Calculated properties

| Formula | Space group | Method | Remark | Calculated energy gap [eV] |
|---|---|---|---|---|
| Al1 C3 Zr4 | P63/mmc | hybrid DFT (HSE06) | - | 0.00 |
| PrCu16Zn7AlGe7S32 | Cm | B3LYP | 4f levels left out | 1.64 |